amorphous phase of In-Ga-Zn-O with 1:4:1 cation stoichiometry, O atom (bonded to 1 In, 1 Ga and 1 Zn; 3.20 Å from the defect) at an O vacancy (charge +2; the missing O was bonded to 2 Ga and 1 Zn; nearest metals Zn at 2.0 Å, Ga at 2.3 Å, Ga at 2.6 Å, In at 3.0 Å and Ga at 3.7 Å) by DFT (r2SCAN) (remark: not checked against measurements; a learned potential made the glass; includes a lasting rearrangement of the glass; without the cell's charged background, about 0.2 eV higher per unit of positive charge; with the core hole its sign may differ) => initial-state O 1s core-level binding energy shift relative to the O average in the defect-free film -0.77 eV, initial-state ΔBE(O 1s) vs. the same atom without the defect -0.11 eV
amorphous In-Ga oxide (In:Ga = 1:5), O atom (bonded to 3 Ga; 3.06 Å from the defect) at an O vacancy holding one H (charge +1; as H on metal; the missing O was bonded to 1 In and 2 Ga; nearest metals Ga at 2.0 Å, In at 2.1 Å, Ga at 3.0 Å, Ga at 3.1 Å and Ga at 3.6 Å) by DFT (r2SCAN) (remark: not checked against measurements; a learned potential made the glass; without the cell's charged background, about 0.2 eV higher per unit of positive charge; with the core hole its sign may differ) => initial-state O 1s core-level binding energy shift relative to the O average in the defect-free film 0.21 eV, initial-state ΔBE(O 1s) vs. the same atom without the defect 0.02 eV
am-InGaZnO4, O atom (neighbours Zn at 2.01 Å (which has 4 O), In at 2.12 Å (5 O), In at 2.15 Å (5 O), Ga at 2.19 Å (4 O); 3.83 Å from the defect) at an O vacancy holding one H (charge -1; as H on metal; the missing O was bonded to 2 In and 1 Zn; nearest metals In at 1.8 Å, In at 1.9 Å, Zn at 2.2 Å, Ga at 2.8 Å and Ga at 3.0 Å) by DFT (r2SCAN) (remark: not checked against measurements; a learned potential made the glass; the structure isn't a minimum in HSE06; it may ionize in a larger cell; metals trap two of the electrons, and in HSE06 such forms are almost never as stable as charge +1; without the cell's charged background, about 0.2 eV higher per unit of positive charge; with the core hole its sign may differ) => initial-state O 1s core-level binding energy shift relative to the O average in the defect-free film 0.01 eV, initial-state ΔBE(O 1s) vs. the same atom without the defect -0.44 eV
amorphous Ga2O3, O atom (bonded to 3 Ga; 3.80 Å from the defect) at interstitial H (charge -1; as H on metal; nearest metals Ga at 1.5 Å, Ga at 2.6 Å, Ga at 2.6 Å, Ga at 2.7 Å and Ga at 3.4 Å) by DFT (r2SCAN) (remark: not checked against measurements; a learned potential made the glass; usually not the lowest form at this charge; without the cell's charged background, about 0.2 eV higher per unit of positive charge; with the core hole its sign may differ) => initial-state O 1s core-level binding energy shift relative to the O average in the defect-free film -0.15 eV, initial-state ΔBE(O 1s) vs. the same atom without the defect -0.09 eV